{"compound": "strontium gallate", "space_group": "P21", "system": "O(i)", "method": "r2SCAN with HSE06 band edges", "(-/2-) CTL above the VBM [eV]": 2.86, "(-/2-) CTL below the CBM [eV]": 1.95}
{"compound": "α-aluminum oxide", "space_group": "R-3c", "system": "C(Al)–Mg(Al) center", "method": "PBE0", "remark": "C_Al–Mg_Al(-4) has rearranged away from the named sites; the host may rearrange around C_Al–Mg_Al(-4); C_Al–Mg_Al(-4) may not be converged; C_Al–Mg_Al(-5) has rearranged away from the named sites; the host may rearrange around C_Al–Mg_Al(-5); some electrons of C_Al–Mg_Al(-5) may be the host's own; C_Al–Mg_Al(-5) may not be converged", "(4-/5-) CTL above the VBM [eV]": 8.16}
{"compound": "cadmium sulphide", "space_group": "P63mc", "system": "Dy(Cd), on the 2a site, fractional coordinates 0, 0, 0", "method": "HSE06", "remark": "4f levels left out", "(+/0) CTL above the VBM [eV]": 2.16, "donor ionization energy (+/0) [eV]": 0.03}
{"compound": "Ba3(VO)2(PO4)4", "space_group": "P-1", "system": "N on O's site, site 2i at 0.05 0.48 0.13", "method": "r2SCAN with HSE06 band edges", "(3+/2+) CTL above the VBM [eV]": 0.37, "(3+/2+) CTL below the CBM [eV]": 2.85, "(2+/+) CTL above the VBM [eV]": 1.47, "(2+/+) CTL below the CBM [eV]": 1.75, "(+/0) CTL above the VBM [eV]": 1.99, "donor ionization energy (+/0) [eV]": 1.23}
{"compound": "LaCuHf2N4", "space_group": "Cmcm", "system": "V(Cu)", "method": "r2SCAN with HSE06 band edges", "acceptor ionization energy (0/-) [eV]": 0.00, "(0/-) CTL below the CBM [eV]": 1.00}
{"compound": "hexagonal rubidium antimonide", "space_group": "P63/mmc", "system": "V(Rb), crystallographic site 4f, x/a = 1/3, y/b = 2/3, z/c = 0.58", "method": "r2SCAN+rVV10 with HSE06 band edges", "remark": "further charges may be stable", "acceptor ionization energy (0/-) [eV]": 0.43, "(0/-) CTL below the CBM [eV]": 0.22}
{"compound": "WSb2O6", "space_group": "P-1", "system": "interstitial Sb", "method": "DD-RSH-CAM", "(5+/3+) CTL above the VBM [eV]": 1.37, "(5+/3+) CTL below the CBM [eV]": 1.60}
{"compound": "columbite-type magnesium metavanadate", "system": "v(O), Wyckoff position 8d at (0.08, 0.12, 0.6)", "method": "HSE06", "remark": "further charges may be stable", "(2+/+) CTL above the VBM [eV]": 2.13, "(2+/+) CTL below the CBM [eV]": 1.43}
{"compound": "La5O2NS4", "space_group": "C2/m", "system": "Zr on La's site, site 4i at 0.08 0 0.59", "method": "HSE06", "(+/0) CTL above the VBM [eV]": 1.91, "donor ionization energy (+/0) [eV]": 0.36, "acceptor ionization energy (0/-) [eV]": 2.24, "(0/-) CTL below the CBM [eV]": 0.03}
{"compound": "Ca2MgAs2", "space_group": "Cmc21", "system": "interstitial H", "method": "DD-RSH-CAM", "(+/-) CTL above the VBM [eV]": 1.07, "(+/-) CTL below the CBM [eV]": 1.02}
{"compound": "Zn3BeSe4", "space_group": "I-42m", "system": "F on Se's site", "method": "r2SCAN with HSE06 band edges", "(+/-) CTL above the VBM [eV]": 1.92, "(+/-) CTL below the CBM [eV]": 1.06}
{"compound": "B3 beryllium selenide", "system": "H(i)", "method": "HSE06", "(+/-) CTL above the VBM [eV]": 1.71, "(+/-) CTL below the CBM [eV]": 1.79}
{"compound": "KLi4NbO5", "space_group": "P-1", "system": "N(O), atomic position 2i: 0.42, 0.71, 0.87", "method": "HSE06", "(3+/2+) CTL above the VBM [eV]": 0.96, "(3+/2+) CTL below the CBM [eV]": 4.64, "(2+/0) CTL above the VBM [eV]": 1.53, "(2+/0) CTL below the CBM [eV]": 4.07, "acceptor ionization energy (0/-) [eV]": 1.89, "(0/-) CTL below the CBM [eV]": 3.70}
{"compound": "lanthanum oxyorthosilicate", "space_group": "C2/c", "system": "H(i)", "method": "DD-RSH-CAM", "(+/-) CTL above the VBM [eV]": 5.31, "(+/-) CTL below the CBM [eV]": 2.59}
{"compound": "BaTaF7", "space_group": "Pa-3", "system": "O(F), Wyckoff position 24d at (0.1, 0.13, 0.77)", "method": "r2SCAN with HSE06 band edges", "(2+/+) CTL above the VBM [eV]": 0.76, "(2+/+) CTL below the CBM [eV]": 7.30, "(+/0) CTL above the VBM [eV]": 1.97, "donor ionization energy (+/0) [eV]": 6.09, "acceptor ionization energy (0/-) [eV]": 3.87, "(0/-) CTL below the CBM [eV]": 4.19}
{"compound": "2H-tungsten diselenide", "system": "H(i)", "method": "r2SCAN", "(+/0) CTL above the VBM [eV]": 0.99}
{"compound": "barium tetragermanate", "space_group": "P321", "system": "As(Ge), on the 6g position, fractional coordinates 0.15, 0.66, 0.59", "method": "r2SCAN with HSE06 band edges", "remark": "The perfect crystal gains by a distortion that a defect or a carrier set off in another calculation, so it is probably unstable at 0 K, and these numbers are for the undistorted form", "(+/-) CTL above the VBM [eV]": 3.70, "(+/-) CTL below the CBM [eV]": 1.50}
{"compound": "NaBH4", "space_group": "P42/nmc", "system": "H vacancy", "method": "HSE06", "(+/0) CTL above the VBM [eV]": 4.21, "donor ionization energy (+/0) [eV]": 3.41, "acceptor ionization energy (0/-) [eV]": 5.34}
{"compound": "Na4MgTeO6", "space_group": "C2", "system": "H(i)", "method": "r2SCAN with HSE06 band edges", "(+/0) CTL above the VBM [eV]": 3.58, "donor ionization energy (+/0) [eV]": 1.02, "acceptor ionization energy (0/-) [eV]": 3.79, "(0/-) CTL below the CBM [eV]": 0.81}
{"compound": "β-silicon nitride", "system": "B(Si)–P(Si) center", "method": "HSE06", "remark": "some electrons of B_Si–P_Si(-4) may be the host's own; B_Si–P_Si(-4) may not be converged", "(2-/4-) CTL above the VBM [eV]": 5.60, "(2-/4-) CTL below the CBM [eV]": 0.17}
{"compound": "h-boron nitride", "system": "N(B)–N(B) center", "method": "HSE06", "(2+/+) CTL above the VBM [eV]": 0.90, "(2+/+) CTL below the CBM [eV]": 4.65, "(+/0) CTL above the VBM [eV]": 1.80, "donor ionization energy (+/0) [eV]": 3.75}
{"compound": "YCuSe2", "space_group": "P2/m", "system": "Y on Cu's site", "method": "HSE06", "remark": "further charges may be stable", "(2+/+) CTL above the VBM [eV]": 1.40, "(2+/+) CTL below the CBM [eV]": 0.21}
{"compound": "BiInSe3", "space_group": "R3m", "system": "N(Se), on the 3a site, fractional coordinates 0, 0, 0.39", "method": "HSE06", "acceptor ionization energy (0/-) [eV]": 0.00, "(0/-) CTL below the CBM [eV]": 1.22}
{"compound": "α-lanthanum sesquisulfide", "system": "P(S), 4c lattice site at (0.15, 0.25, 0.78) in reduced coordinates", "method": "r2SCAN+rVV10 with HSE06 band edges", "remark": "further charges may be stable", "(3+/+) CTL above the VBM [eV]": 0.48, "(3+/+) CTL below the CBM [eV]": 1.25, "(+/-) CTL above the VBM [eV]": 1.29, "(+/-) CTL below the CBM [eV]": 0.44}
{"compound": "AgCd2GaSe4", "space_group": "I-42m", "system": "Co(Ga)", "method": "HSE06", "acceptor ionization energy (0/-) [eV]": 0.11, "(0/-) CTL below the CBM [eV]": 1.33}
{"compound": "cubic yttria", "system": "N(O)–V(O) center", "method": "PBE0", "remark": "N_O–v_O(+5) may not be converged", "(5+/4+) CTL above the VBM [eV]": 0.81}
{"compound": "zircon-type hafnium silicate", "system": "F(O)–P(Si) center", "method": "PBE0", "(2+/0) CTL above the VBM [eV]": 4.22, "(0/4-) CTL above the VBM [eV]": 6.64}
{"compound": "Mg2OSe", "space_group": "Pmmn", "system": "F(Se)", "method": "DD-RSH-CAM", "(+/0) CTL above the VBM [eV]": 3.42, "donor ionization energy (+/0) [eV]": 0.86, "acceptor ionization energy (0/-) [eV]": 3.43, "(0/-) CTL below the CBM [eV]": 0.85}
{"compound": "chalcopyrite InGaP2", "space_group": "I-42d", "system": "P on In's site", "method": "HSE06", "(2+/+) CTL above the VBM [eV]": 0.89, "(2+/+) CTL below the CBM [eV]": 1.08, "(+/0) CTL above the VBM [eV]": 1.16, "donor ionization energy (+/0) [eV]": 0.80, "acceptor ionization energy (0/-) [eV]": 1.77, "(0/-) CTL below the CBM [eV]": 0.20}
{"compound": "ordered Ga0.25Al0.75N", "space_group": "Pmn21", "system": "Fe(Ga)", "method": "HSE06", "(+/0) CTL above the VBM [eV]": 0.17, "donor ionization energy (+/0) [eV]": 4.80, "acceptor ionization energy (0/-) [eV]": 3.17, "(0/-) CTL below the CBM [eV]": 1.80}
{"compound": "indium gallium zinc oxide", "space_group": "Cmcm", "system": "Si(Ga)", "method": "HSE06", "(+/0) CTL above the VBM [eV]": 2.72, "donor ionization energy (+/0) [eV]": 0.02}
{"compound": "Bi3InO6", "space_group": "R-3", "system": "Fe on In's site, site 3a at 0 0 0", "method": "HSE06", "(2+/+) CTL above the VBM [eV]": 0.14, "(2+/+) CTL below the CBM [eV]": 3.25, "(+/0) CTL above the VBM [eV]": 0.32, "donor ionization energy (+/0) [eV]": 3.06, "acceptor ionization energy (0/-) [eV]": 2.13, "(0/-) CTL below the CBM [eV]": 1.25}